Simulation summary

## hydrogenated amorphous carbon (a-C:H) with 36% H (modelled as C96H54), one Ar atom
PBE0-D3(BJ) on r²SCAN+rVV10 geometries results
remark: not checked against measurements; the glass is a bond-switching model
median permeation barrier over 5 cells (highest point on the lowest-barrier path through the glass, relative to the free gas): 2.07 eV
diffusion energy barrier ΔE_diff (top of the easiest pathway through the glass, with the lowest-energy site as zero), median value for 5 cells: 1.97 eV

## bare Ta(110), ordered monolayer of the thiol C6H6S (R-SH → RS* + ½ H2, R = phenyl), 5.21 molecules per nm², 2 per cell
optB88-vdW on rev-vdW-DF2 geometries results
remark: not checked against measurements
ΔE_rxn per molecule (vs uncoated surface + gas, negative if favourable): -2.95 eV

## freestanding (001)-oriented monoclinic Hf0.5Zr0.5O2 (P21/c) thin film with a thickness of 2 cation layers, interleaved Hf and Zr planes, each face modified by 2 replacement(s) of one O with 2 F per 27 Å² cell
r²SCAN+rVV10 results
remark: not checked against measurements
γ_surf (mean of both faces, relative to the crystal and free HF and H2O at 0 K): -0.99 J m-2
energy measured from bulk monoclinic (P21/c) and reservoirs of free HF and H2O at 0 K: -818.5 meV per cation
total energy of the corresponding bulk phase relative to the bulk m-phase (P21/c): 0.4 meV per cation
ΔE per O → 2 F exchange vs. the bare slab (HF in, H2O out, negative if favorable): -2.580 eV
magnitude of the vacuum potential step across the slab: 0.11 eV
IP − IP_bare (each from the bulk valence band edge and averaged over both faces): 2.42 eV

## polar orthorhombic Hf0.5Zr0.5O2 (space group Pca2_1) with 12.5% of the cations replaced by Gd and 12.5% by Nb, no applied stress, one SQS realization with cell contents Hf12Zr12Gd4Nb4O64
LDA results
mean static dielectric constant at fixed strain: 25.4
static relative permittivity ε_r along the long axis a at constant strain: 22.1
ε_22(0), electronic plus ionic, at fixed strain: 28.0
static k value along the polar c axis at fixed strain: 26.1